Simulation summary

With DD-PBE0 on HSE06 geometries, we obtain for a H interstitial next to an Al atom occupying a Si lattice site in 4H-SiC (4H polytype, charge -1, spin 1/2, on the quasi-cubic site of Si, about Cs symmetry, nucleus: Si with 4 C at 1.85 to 1.90 Å, 3.89 Å from the atom with the most spin, mean of 2 alike) (remark: this charge is never the stable one; the isotropic part lacks core polarization) a ²⁹Si a$_{iso}$ of -40.4 MHz and a ²⁹Si dipolar hyperfine coupling T (A∥ = a$_{iso}$ + 2T) of -4.45 MHz.
Calculations on a Zn interstitial in diamond cubic Si in Fd-3m, no. 227 (charge +1, spin 1/2, about Td symmetry, nucleus: Si with 4 Si at 2.36 to 2.42 Å and 1 Zn at 2.76 Å, 2.76 Å from the atom with the most spin, mean of 6 alike) with r2SCAN on HSE06 geometries (remark: probably depends on the cell's size; the isotropic part lacks core polarization) yield a ²⁹Si a$_{iso}$ of -24.8 MHz and a ²⁹Si dipolar hyperfine coupling T (A∥ = a$_{iso}$ + 2T) of -0.32 MHz.
With r2SCAN on HSE06 geometries, we obtain for a P atom occupying a Si lattice site next to an O atom occupying a N lattice site in β-Si$_3$N$_4$ (charge -1, spin 1/2, on the N site with 3 Si at a mean 1.73 Å, about C1 symmetry, nucleus: Si with 4 N at 1.73 to 1.76 Å, 2.99 Å from the atom with the most spin) (remark: this charge is never the stable one; the isotropic part lacks core polarization) a ²⁹Si a$_{iso}$ of -36.7 MHz and a ²⁹Si dipolar hyperfine coupling T (A∥ = a$_{iso}$ + 2T) of -1.65 MHz.
Calculations on a Si interstitial in zinc-blende SiGe (an ordered alloy, charge +1, spin 1/2, about C1 symmetry, nucleus: Si with 4 Ge at 2.39 to 2.41 Å, 3.29 Å from the atom with the most spin) with r2SCAN on HSE06 geometries (remark: this charge is never the stable one; sensitive to the k-mesh; the isotropic part lacks core polarization) yield a ²⁹Si a$_{iso}$ of -21.1 MHz and a ²⁹Si dipolar hyperfine coupling T (A∥ = a$_{iso}$ + 2T) of 0.42 MHz.